KRbLa2Sn4O12 in I4/mmm by PBE (remark: doubtful: the cell and its end members may not have kept one structure) → formation energy referenced to the P4/mmm phases of RbLaSn2O6 and KLaSn2O6 0.208 meV per atom